Calculated properties

* monoclinic FrK$_2$I$_2$Br (Cm): PET-MAD-S 1.6 (machine-learned potential) (remark: without LO-TO splitting) top zone-centre optical mode 127 cm-1
* ScGe2TaO6 (Amm2): PET-OMAD-S (machine-learned potential) (remark: without LO-TO splitting) top zone-centre optical mode 743 cm-1
* monoclinic stannous bromide (C2/m), at 6 GPa: rVV10 (remark: without LO-TO splitting) top zone-centre optical mode 170 cm-1
* monoclinic MnVCo$_6$Si$_4$ (manganese vanadium cobalt silicide) (C2/m): SevenNet-0 (machine-learned potential) (remark: doubtful: it relaxed to a cell whose proportions differ from the given one's by over 8%; without LO-TO splitting) top zone-centre optical mode 362 cm-1